amorphous InGaZnO4 (cooled at 3 K/ps), Zn atom (bonded to 4 O at 1.96 to 2.01 Å), defect-free, quenched sample 7 / HSE06 on r2SCAN geometries (remark: such values missed their lab check; a learned potential made the glass) / ⁶⁷Zn C_Q -18.1 MHz